r²SCAN+rVV10 gives a monolayer of Al2SSe2 adopting the α-In2Se3 structure, layer sequence Se–Al–Se–Al–S from top to bottom (polar phase with the 4-coordinated metal on the bottom, coherent switching at fixed cell from the state with the 4-fold metal below and 6-fold above, s: path length over all atoms) (remark: not checked against measurements) an electrostatic potential difference at s = 2.44 Å (top vacuum minus bottom vacuum) of 0.24 V, an electrostatic potential difference at s = 2.75 Å (top vacuum minus bottom vacuum) of 0.71 V, an electrostatic potential difference at s = 3.07 Å (top vacuum minus bottom vacuum) of 1.13 V, an electrostatic potential difference at s = 3.49 Å (top vacuum minus bottom vacuum) of 1.55 V, an electrostatic potential difference at s = 3.95 Å (top vacuum minus bottom vacuum) of 1.91 V and an electrostatic potential difference at s = 4.3 Å (top vacuum minus bottom vacuum) of 2.05 V.